We ran r2SCAN+rVV10 on the tetragonal Sn(110)/monoclinic Y2SiO5(20-1) interface, fit 3 (remark: this method failed a lab check: work of separation) and found that its work of separation W_sep is 0.683 J/m2.